DFT results

Q: What does r²SCAN give for the (10-10) surface of Er3GeN2 (P63/mmc)?
A: The surface energy per unit area is 1.25 J/m².

Task: estimate the r²SCAN result for Bi₄ZnO₉(1 1 1̄) (#13).
Answer: surface energy per unit area 0.48 J/m²

Task: estimate the r²SCAN result for Cu₇AuIn₈Te₁₆(1 0 0) (#82).
Answer: surface energy per unit area 0.33 J/m²

Q: What does r²SCAN give for FeB-type LaSi(2 1 1) (#62)?
A: The surface energy per unit area is 0.92 J/m².

Task: estimate the r²SCAN result for the (001) surface of Ni8Ir2Ge (C2/m).
Answer: surface energy per unit area 2.18 J/m²

Task: estimate the r²SCAN result for Ag₃Al(1 0 2) (#129).
Answer: surface energy per unit area 0.94 J/m²

Q: What does r²SCAN give for the (33-1) surface of HgZn2Te3 (Cc)?
A: The surface energy per unit area is 0.26 J/m².

Task: estimate the r²SCAN result for CaPtAl(1 1 2) (#62).
Answer: surface energy per unit area 1.05 J/m²